MACE-MPA-0 (machine-learned potential) predicts that monoclinic Ni₃Cu₅ (space group Cm, monoclinic) (+2.25% equibiaxial strain in (001), other strain components zero) has a strain energy Es of 11.67 meV per atom and an average in-plane normal stress (+ tensile, − compressive) of 6.823 GPa.